Calculated properties

formula; system; functional; remark; net Si growth per cycle (100 °C) [atoms/nm²]; net W growth per cycle (100 °C) [atoms/nm²]; net Si growth per cycle (200 °C) [atoms/nm²]; net W growth per cycle (200 °C) [atoms/nm²]; net Si growth per cycle (300 °C) [atoms/nm²]; net W growth per cycle (300 °C) [atoms/nm²]
thermally activated (plasma-free) ALD of WSi2 on tetragonal WSi2(112) with Si termination, half-cycles in the order WCl5, SiH2Cl2; doses: 10 Pa for 2 s then 100 Pa for 10 s, with 5 s purges; a mean-field microkinetic model on rev-vdW-DF2 (worse than guessing on published processes); "this model missed its lab check; some by-products' volatility is assumed; whether it grows is reversed if a metal atom can join or leave the film with one halogen; saturation is unsure, as dense layers rebuild the surface; no growth of WSi2; that may be false, as this functional puts deposition too far uphill"; 0.00; 0.00; 0.00; 0.00; -0.012; -0.0052